Task: estimate the r2SCAN result for Al2 Ga2 In2 N5 P1 in C2.
Answer: lattice constant a 6.751 Å, lattice constant b 28.59 Å, lattice constant c 4.783 Å, density 5.320 g/cm³, mean distance to the nearest neighbour 2.004 Å and β of the conventional cell 134.9 °

Q: What does PBEsol give for DyPo in R-3m?
A: The lattice constant a is 4.460 Å, the lattice constant c is 11.14 Å, the density is 9.640 g/cm³ and the mean distance to the nearest neighbour is 3.175 Å.

Task: estimate the r2SCAN+D3(BJ) result for TiPtTe4 in P2/m (at 1 GPa).
Answer: lattice constant a 5.929 Å, lattice constant b 3.929 Å, lattice constant c 6.731 Å, density 7.979 g/cm³, mean distance to the nearest neighbour 2.713 Å and shortest distance from Pt to its first shell of neighbours 2.687 Å

Q: What does r2SCAN give for Hf2 Te1 in C2/m (+3% biaxial strain in the (001) plane)?
A: The lattice constant a is 15.70 Å, the lattice constant b is 3.864 Å, the lattice constant c is 9.883 Å, the density is 10.74 g/cm³, the mean distance to the nearest neighbour is 2.929 Å and the shortest distance from Hf to its first shell of neighbours is 2.891 Å.

Task: estimate the r2SCAN result for Nb1 O8 Sc1 Ta1 Y1 in P2.
Answer: lattice constant a 4.986 Å, lattice constant b 5.658 Å, lattice constant c 5.183 Å, density 6.095 g/cm³, mean distance to the nearest neighbour 1.960 Å and β of the conventional cell 93.28 °

Q: What does PBEsol give for Gd1 La3 O1 in P4/mmm?
A: The lattice constant a is 5.089 Å, the lattice constant c is 5.077 Å, the density is 7.452 g/cm³ and the mean distance to the nearest neighbour is 2.752 Å.

Task: estimate the r2SCAN result for Al2 N5 Sc2 Y1 in R3m.
Answer: lattice constant a 3.126 Å, lattice constant c 38.26 Å, density 4.660 g/cm³, mean distance to the nearest neighbour 2.188 Å, shortest distance from Al to its first shell of neighbours 2.116 Å and longest distance from Al to its first shell of neighbours 2.144 Å

Q: What does r2SCAN give for O8 Sn1 Sr4 W1 in P4/mmm?
A: The lattice constant a is 3.981 Å, the lattice constant c is 12.82 Å, the density is 6.385 g/cm³, the mean distance to the nearest neighbour is 2.143 Å, the shortest distance from W to its first shell of neighbours is 1.990 Å and the longest distance from W to its first shell of neighbours is 2.093 Å.